First-principles data

Compound, System, Functional, Remark, Result
a free-standing (-101) film of 8 cation layers cut from monoclinic (P21/c) Hf0.5Zr0.5O2, "Hf and Zr in alternate planes, at -1.5% biaxial strain, bare", r2SCAN+rVV10, not checked against measurements, cation Bader charge averaged over cation layer 1 on both sides (layer 1 = outermost) 2.60 e; cation Bader charge averaged over cation layer 2 on both sides (layer 1 = outermost) 2.66 e; cation Bader charge averaged over cation layer 3 on both sides (layer 1 = outermost) 2.66 e; cation Bader charge averaged over cation layer 4 on both sides (layer 1 = outermost) 2.66 e
freestanding (-111)-oriented monoclinic HfO2 (P21/c) thin film with a thickness of 5 cation layers, 3 H2O adsorbed on each surface per 44 Å² cell, r2SCAN+rVV10, not checked against measurements, cation Bader charge averaged over cation layer 1 on both sides (layer 1 = outermost) 2.66 e; cation Bader charge averaged over cation layer 2 on both sides (layer 1 = outermost) 2.65 e; cation Bader charge averaged over cation layer 3 on both sides (layer 1 = outermost) 2.66 e
"slab model of the orthorhombic Pca21 ZrO2 (001) surface (free-standing, 6 cation layers)", "polar axis along c, under +1.5% biaxial strain, 1 OH⁻ adsorbed on the positive surface and 1 H⁺ on the negative surface per 27 Å² cell", r2SCAN+rVV10, not checked against measurements, average cation Bader charge in cation layer 1 (counted from the positive polar surface) 2.64 e; average cation Bader charge in cation layer 2 (counted from the positive polar surface) 2.68 e; average cation Bader charge in cation layer 3 (counted from the positive polar surface) 2.68 e; average cation Bader charge in cation layer 4 (counted from the positive polar surface) 2.68 e; average cation Bader charge in cation layer 5 (counted from the positive polar surface) 2.68 e; average cation Bader charge in cation layer 6 (counted from the positive polar surface) 2.63 e